{"compound": "hexagonal B1 Mg1 Rh1", "space_group": "P6_222, No. 180", "method": "r2SCAN", "bulk elastic modulus [GPa]": 172}
{"compound": "tetragonal Be1 Ge2 O7 Sr2", "space_group": "P-42_1m, No. 113", "method": "r2SCAN", "bulk elastic modulus [GPa]": 101}
{"compound": "monoclinic Ag1 Se3 Te1", "space_group": "C2/m, No. 12", "method": "r2SCAN+rVV10", "bulk elastic modulus [GPa]": 32}
{"compound": "orthorhombic Cr4 Hf1 Zr1", "space_group": "F222, No. 22", "method": "r2SCAN", "bulk elastic modulus [GPa]": 70}
{"compound": "C6H9NO5S", "space_group": "P21", "method": "r2SCAN+rVV10", "bulk elastic modulus [GPa]": 22}
{"compound": "monoclinic S3 Se1 Zr2", "space_group": "C2/m, No. 12", "method": "r2SCAN+rVV10", "bulk elastic modulus [GPa]": 34}
{"compound": "cubic Ir1 Rh1 Y2", "space_group": "Fm-3m, No. 225", "method": "r2SCAN", "bulk elastic modulus [GPa]": 129}
{"compound": "orthorhombic B4 Os1 Pu1", "space_group": "Cmmm, No. 65", "method": "r2SCAN", "bulk elastic modulus [GPa]": 244}
{"compound": "Rb2CoF4", "space_group": "I4/mmm", "method": "r2SCAN+U", "bulk elastic modulus [GPa]": 47}
{"compound": "La2Pt2Ge", "space_group": "Immm", "method": "r2SCAN", "bulk elastic modulus [GPa]": 105}
{"compound": "monoclinic K3PuO4(OH)2·2H2O", "space_group": "P2_1/c, No. 14", "method": "r2SCAN", "bulk elastic modulus [GPa]": 34}
{"compound": "cubic Bi1 Rh7", "space_group": "Fm-3m, No. 225", "method": "r2SCAN", "bulk elastic modulus [GPa]": 237}